compound & system & theory & remark & rising-edge energy at 0.25 Mb in the O K-edge absorption spectrum [eV] & spectral centroid Ec of the oxygen K-edge absorption in the range 528 to 548 eV [eV] & energy of the 1st of 3 peaks in the oxygen K-edge X-ray absorption spectrum [eV] & E_peak (O K-edge XAS, 2nd of 3 peaks) [eV] & energy of the 3rd of 3 absorption maxima at the oxygen K edge [eV] \\
\hline
amorphous InGaZnO4 & O atom (neighbours Ga at 1.81 Å (which has 4 O), Zn at 1.96 Å (4 O), Zn at 1.96 Å (4 O); 2.81 Å from the defect) at an O vacancy (charge 0; the missing O was bonded to 1 In, 1 Ga and 2 Zn; nearest metals In at 1.7 Å, Ga at 1.7 Å, Zn at 2.4 Å, Zn at 2.8 Å and In at 3.6 Å), 1 eV broadening, energy scale calibrated to ZnO's measured peak & r²SCAN with half a core hole & such values missed their lab check; a learned potential made the glass & 531.74 & 539.13 & 536.0 & 540.5 & 544.6 \\